{"compound": "amorphous In-Ga-Zn oxide (In:Ga:Zn = 1:2:1)", "system": "Zn atom (bonded to 4 O; to 5 O without the defect; 3.82 Å from the defect) at interstitial H (charge +1; as a hydroxyl; nearest metals Ga at 2.4 Å, Ga at 2.4 Å, Zn at 2.4 Å, Ga at 2.7 Å and Zn at 2.8 Å)", "method": "LAK on r2SCAN geometries", "remark": "such values missed their lab check; a learned potential made the glass", "QCC C_Q for Zn-67 [MHz]": 23.9}
{"compound": "surface reaction BH2N(C(CH3)(NCH(CH3)2))(CH(CH3)2)(ads) → iPr-amd(ads) + BH2(ads) on Cu(111)", "system": "iPr-amd: N,N'-diisopropylacetamidinate", "method": "rev-vdW-DF2", "remark": "this method missed its lab check", "forward activation barrier from the adsorbed reactant [eV]": 1.21, "transition-state energy relative to the gas-phase reactant [eV]": 0.15}
{"compound": "the gas-phase dissociation SnMe2F2 → SnMeF2 + CH3", "method": "PBE0-D3(BJ)//ωB97X-D3(BJ)", "remark": "not checked against measurements", "ΔE_diss(0 K) [eV]": 2.85}
{"compound": "H atom adsorbed on Ir(111) at an O precoverage of 9.7 nm⁻²", "system": "1.03 nm² cell", "method": "optB88-vdW//rev-vdW-DF2", "remark": "the same calculation in rev-vdW-DF2 missed its lab check on clean surfaces; the layer rearranges into a higher form than its reference, and a lower one may exist; the search may have missed a lower arrangement of the layer", "formation energy relative to H2(g) [eV]": 0.01, "change in adsorbate binding energy from the clean surface (positive = weakened, negative = strengthened) [eV]": 0.48}
{"compound": "interstitial O solute at the symmetric tilt grain boundary of C11b WSi2 with boundary plane (112) and tilt axis [1-10]", "system": "one solute atom per 0.82 nm²", "method": "GGA-PBEsol", "remark": "not checked against measurements", "ground-state-site segregation energy from an interstitial site in bulk WSi2 (negative if energetically favourable) [eV]": -1.86}
{"compound": "interstitially incorporated W in amorphous Ta40W35Si25", "system": "relaxed from the largest voids, mean over sites", "method": "PBEsol on r2SCAN geometries", "remark": "the same calculation in r2SCAN missed its lab check; a learned potential made the glass; some hops end in hardly any well; other atoms move most in some hops; the glass settled further at some sites; single hops understate the barrier to diffusion", "energy barrier of the most facile single hop [eV]": 1.23, "solution energy at the saddle point of the lowest-barrier hop, relative to bulk W [eV]": 2.60}
{"compound": "isolated Cu adatom on one Nb layer pseudomorphic with Ta(110)", "method": "transition-state theory on RPBE with r2SCAN+rVV10's prefactor", "remark": "not checked against measurements; the added element's arrangement is assumed", "hopping rate per path in the easiest direction at 25 °C [s⁻¹]": 8.7e+07, "hopping rate per path in the easiest direction at 100 °C [s⁻¹]": 5.8e+08, "hopping rate per path in the easiest direction at 250 °C [s⁻¹]": 5.1e+09, "hopping rate per path in the easiest direction at 400 °C [s⁻¹]": 1.7e+10}
{"compound": "CaF2(111) surface", "system": "reaction Ca* + 2 F* + 2 SiCl4(g) → Ca vacancy + CaCl2(g) + 2 SiFCl3(g) at a top Ca atom (originally bonded to 7 F), 1.52 nm² cell", "method": "ωB97M-V//r2SCAN+rVV10", "remark": "r2SCAN+rVV10 missed its lab check on which materials etch", "overall reaction energy, normalised to the number of atoms removed [eV]": 5.08}